| Crystal | Space group | Theory | Bulk modulus [GPa] |
|---|---|---|---|
| orthorhombic NaCa$_{2}$TaO$_{5}$ | Immm | GGA-PBEsol | 117 |
| monoclinic Na$_{2}$YScSe$_{4}$ | P2/m | GGA-PBEsol | 44 |
| rhombohedral Ag$_{3}$TaSSe$_{3}$ | R3m | PET-MAD-S 1.6+D3(BJ) (machine-learned potential) | 23 |
| rhombohedral BaIrZnIn | R3m | PET-OMAD-S (machine-learned potential) | 55 |